Calculated properties

HSE gives interstitial H near the interface of amorphous Al2O3 on β-Ga2O3(-201) (5.0 Å into the β-Ga2O3 from interface 2, bonded to 1 O at charge +1, bonded to 2 Ga at charge -1) (remark: one site in one model; shallow levels aren't counted) a stable charge across the gap of β-Ga2O3 of 1 e.
HSE gives a V_O–Cl pair near the amorphous SiO2/β-Ga2O3(-201) heterointerface (1.0 Å into the β-Ga2O3 from interface 1) (remark: one site in one model; shallow levels aren't counted) a stable charge across the gap of β-Ga2O3 of 1 e.